Simulation summary

r2SCAN+rVV10 predicts that La-doped m-Hf$_{0.5}$Zr$_{0.5}$O$_2$ (P21/c), 12.5 cat% La, with 3.12% compensating O vacancies (stress-free, one quasi-random Hf14Zr14La4O62 cell) has an effective coordination number of O of 3.3 and a mean bond length of O of 2.144 Å.

ωB97M-V//ωB97X-D3(BJ) predicts that the gas-phase dissociative electron attachment e⁻ + SiMe2 → SiMe + CH3⁻ (remark: not checked against measurements) has a thermochemical threshold energy at 0 K of 3.17 eV.

LAK on r2SCAN geometries gives an O atom (bonded to 1 Ga and 3 Zn; 3.22 Å from the defect) at an O vacancy holding one H (charge -1; as H on metal; the missing O was bonded to 2 In and 1 Ga; nearest metals Zn at 1.5 Å, In at 1.9 Å, Zn at 2.1 Å, Zn at 2.6 Å and Ga at 3.0 Å) in amorphous InGaZnO$_4$ generated with a cooling rate of 270 K/ps (remark: such values missed their lab check; a learned potential made the glass; metals trap two of the electrons, and in HSE06 such forms are almost never as stable as charge +1; includes a lasting rearrangement of the glass) a quadrupole coupling C_Q of ¹⁷O of -2.18 MHz.

PBE0-D3(BJ)//ωB97X-D3(BJ) gives gaseous WF2Cl (name: chlorodifluorotungsten) (remark: not checked against measurements) a vertical ionization energy of 8.84 eV, a vertical electron affinity of 1.15 eV, an adiabatic electron affinity of 1.17 eV and an anion vertical detachment energy of 1.28 eV.